DFT results

According to DFT-r2SCAN, the neutral scandium vacancy in Sc2CoIn [P4/mmm] (Sc-rich) has a defect formation energy of 2.47 eV.

According to DFT-r2SCAN, the neutral nitrogen vacancy in HfZr3N [Pmn21] (N-rich) has a defect formation energy of 4.32 eV.

At the DFT-r2SCAN level, the neutral gallium vacancy in Ba2AgGa7 [P-4m2] (Ga-rich) shows a defect formation energy of 0.86 eV.

At the DFT-r2SCAN level, a neutral N vacancy in Sc2Hf2N3 [C2/m] (N-rich) shows a defect formation energy of 4.57 eV.

At the r2SCAN+rVV10 level, a neutral Bi vacancy in LiLaBi2 [P4/nmm] (Bi-rich) shows a defect formation energy of 1.11 eV.

According to DFT-r2SCAN, a neutral O vacancy in Ag2Mo2O7 [P-1] (O-rich) has a defect formation energy of 3.51 eV.

At the DFT-r2SCAN level, a neutral O vacancy in Y3BiO6 [R-3] (O-rich) shows a defect formation energy of 4.93 eV.

According to r2SCAN+U, the neutral vanadium vacancy in Ge2V2O7 [C2/c] (V-rich) has a defect formation energy of 5.11 eV.

At the DFT-r2SCAN level, the neutral selenium vacancy in CsDySe2 [R-3m] (Se-rich) shows a defect formation energy of 4.93 eV.

According to r2SCAN+rVV10, the neutral strontium vacancy in Sr8As5Cl [I-4] (Sr-rich) has a defect formation energy of 3.63 eV.

At the r2SCAN+U level, the neutral manganese vacancy in Mn3WO6 [R-3] (Mn-rich) shows a defect formation energy of 3.15 eV.

According to DFT-r2SCAN, the neutral oxygen vacancy in Bi3InO6 [R-3] (O-rich) has a defect formation energy of 3.48 eV.